DFT results

1. C interstitial near the nitrided SiO2/4H-SiC interface on the polar faces, 1.2 Å into the amorphous SiO2 from interface 1, the Si face, (0001), of 4H-SiC against nitrided SiO2, bonded to 1 C + 1 H at charge +2, bonded to 1 C + 1 H + 2 Si at charge -2: HSE06 (remark: one site in one model; the defect moves or rebonds away from this site; this method missed its lab check) isotropic C-13 hyperfine coupling of the atom with the largest spin density, charge state +1 241.4 MHz